6-layer WS2 with stacking order AbA-CaC-AbA-BcB-CaC-AbA, sites lettered from the bottom, anions in capitals
functional: optB86b-vdW
remark: not checked against measurements; this method probably binds layers somewhat too strongly
interlayer binding energy (per interface): 25.13 meV/Å²

an antiparallel bilayer of WGe2N4 sliding from AbBcBbA BaAcAaB to AbBcBbA CbBaBbC stacking, sites lettered from the bottom, anions in capitals
functional: r2SCAN+rVV10
remark: not checked against measurements
interlayer binding energy (in AbBcBbA BaAcAaB stacking): 31.02 meV/Å²
sliding barrier (out of AbBcBbA BaAcAaB stacking): 50.70 meV per unit cell
sliding barrier per area (out of AbBcBbA BaAcAaB stacking): 6.517 meV/Å²
sliding barrier (out of AbBcBbA CbBaBbC stacking): 1.85 meV per unit cell
peak interlayer shear stress (out of AbBcBbA BaAcAaB stacking): 1345 MPa

4-layer GaSe stack in AbbA BccB CaaC BccB stacking order, sites lettered from the bottom, anions in capitals
functional: DFT (LDA)
remark: not checked against measurements; the LDA lacks long-range dispersion
interlayer binding energy (per interface): 8.88 meV/Å²

5-layer stack of H-MoTe2 in AbA CaC BcB CaC AbA stacking, sites lettered from the bottom, anions in capitals
functional: rev-vdW-DF2
remark: not checked against measurements; sensitive to the choice of valence shells
interlayer binding energy (per interface): 22.83 meV/Å²

1L-GaSe on polar 1L-Ga2Se3 (α-In2Se3 type), 1×1 on 1×1 cells, the polar layer strained to fit, the polar layer's dipole away from GaSe, which lies on its sixfold side
functional: rev-vdW-DF2
remark: not checked against measurements; sensitive to the choice of valence shells
interlayer binding energy: 17.01 meV/Å²
interlayer spacing between the facing atomic planes: 3.110 Å

a parallel bilayer of CdI2-type ZnCl2 on HfS2 sliding from AbC AbC to AbC BcA stacking, sites lettered from the bottom, anions in capitals, strained to a common lattice
functional: optB86b-vdW
remark: not checked against measurements; this method probably binds layers somewhat too strongly
interlayer binding energy (in AbC AbC stacking): 18.87 meV/Å²
sliding barrier (out of AbC AbC stacking): 16.46 meV per unit cell
sliding barrier per area (out of AbC AbC stacking): 1.479 meV/Å²
sliding barrier (out of AbC BcA stacking): 6.82 meV per unit cell

bilayer of WSiGeN4 (N-Si-N-W-N-Ge-N from the bottom) sliding from AbBcBbA BcCaCcB to AbBcBbA CaAbAaC stacking, sites lettered from the bottom, anions in capitals
functional: rev-vdW-DF2
remark: not checked against measurements; this method probably binds layers somewhat too strongly
interlayer binding energy (in AbBcBbA CaAbAaC stacking): 22.84 meV/Å²
sliding barrier (out of AbBcBbA CaAbAaC stacking): 15.79 meV per unit cell
sliding barrier per area (out of AbBcBbA CaAbAaC stacking): 2.082 meV/Å²
sliding barrier (out of AbBcBbA BcCaCcB stacking): 10.10 meV per unit cell

monolayer boron phosphide on a polar monolayer of α-In2Se3-type Ga2Se3, 2×2 on √3×√3 cells, rotated by 30°, the polar layer strained to fit, the polar layer's dipole towards boron phosphide, which lies on its fourfold side
functional: optB86b-vdW
remark: not checked against measurements; sensitive to the choice of valence shells
interlayer binding energy: 18.30 meV/Å²
interlayer spacing between the facing atomic planes: 3.620 Å

a bilayer of GaSe-type GaInS2 (S-Ga-In-S from the bottom) on ZrS2 sliding from AbC AbbA to AbC BccB stacking, sites lettered from the bottom, anions in capitals, strained to a common lattice
functional: rev-vdW-DF2
remark: not checked against measurements; this method probably binds layers somewhat too strongly
interlayer binding energy (in AbC AbbA stacking): 17.57 meV/Å²
sliding barrier (out of AbC AbbA stacking): 24.83 meV per unit cell
sliding barrier per area (out of AbC AbbA stacking): 2.099 meV/Å²
sliding barrier (out of AbC BccB stacking): 6.78 meV per unit cell

5-layer stack of BN in Ab Ca Bc Cb Bc stacking, sites lettered from the bottom, anions in capitals
functional: rev-vdW-DF2
remark: not checked against measurements; this method probably binds layers somewhat too strongly
interlayer binding energy (per interface): 21.25 meV/Å²

MoSSe/MoSSe bilayer whose lower layer has its S side up and upper layer its S side down (Se-Mo-S then S-Mo-Se from the bottom), sliding from AbA BcB to AbA CaC, at -4% biaxial strain, sites lettered from the bottom, anions in capitals
functional: rev-vdW-DF2
remark: not checked against measurements; sensitive to the choice of valence shells
interlayer binding energy: 23.20 meV/Å²
sliding barrier: 15.15 meV per unit cell
sliding barrier per area: 1.822 meV/Å²
peak interlayer shear stress: 516 MPa

antiparallel vdW heterojunction of 1L CdCl2 on 1L SnSe2 during interlayer slip from AbC-AcB to AbC-BaC, sites lettered from the bottom, anions in capitals, strained to a common lattice
functional: optB86b-vdW
remark: not checked against measurements; sensitive to the choice of valence shells
interlayer binding energy (in AbC AcB stacking): 16.67 meV/Å²
sliding barrier (out of AbC AcB stacking): 14.03 meV per unit cell
sliding barrier per area (out of AbC AcB stacking): 1.106 meV/Å²
sliding barrier (out of AbC BaC stacking): 13.47 meV per unit cell
peak interlayer shear stress (out of AbC AcB stacking): 248 MPa